Calculated properties

Crystal	Case	Functional	Remark	Core-level Hf 4f7/2 binding-energy shift (relative to the substrate's own line) [eV]	Initial-state part of the Hf 4f7/2 shift (relative to the substrate's own line) [eV]	Final-state (screening) part of the Hf 4f7/2 shift (relative to the substrate's own line) [eV]
HfO2 (amorphous, 6.7 surface OH per nm²)	surface Hf atom (bonded to 6 O, and to F of the adsorbate; 3.3 Å below the adsorbate-free surface's top heavy atom) beside intact adsorbed SF4, coverage 0.84 per nm²	r²SCAN ΔSCF on r²SCAN+rVV10 geometries	its lab check passed, but had no case like this; one small patch, and a learned potential made the glass; less sure for a transition metal in a compound	0.35	0.23	0.12